formula & space group & case & method & result \\
\hline
Mn2NbS4 & C2/m & on the lattice of Mn2VS4 & PBEsol & mean distance to the nearest neighbour 2.266 Å; mean distance from the Nb site to its 6 nearest neighbours 2.415 Å \\
Mn$_2$Zr$_2$CSi$_2$ & I4/mmm & - & LDA & density of states within about 0.2 eV of the Fermi level 0.737 states/eV per atom; spin polarisation near the Fermi level -21.51 %; largest spin moment on one atom 0.657 μB \\
Mg$_2$ZrGeN$_4$ & P2/m & - & HSE06 & calculated band gap 1.89 eV \\
Ga$_5$N$_3$P$_2$ & R3m & - & r²SCAN & volume 14.7 Å³ per atom \\